Calculated properties

Within r2SCAN+rVV10, the reaction Nb-O + H2S → Nb-SH + H-O of one molecule with one Nb-O bond in Nb2O5 in the amorphous state (prior to gas exposure, at one typical 1.86 Å bond between the Nb to be attacked (bound to 6 O) and the leaving O (bound to 2 Nb, bond angle 145°)) (remark: a learned potential made the glass) is found to have a net Bader charge of the niobium atom under attack of 2.87 e and a Bader charge on the leaving O atom of -1.12 e.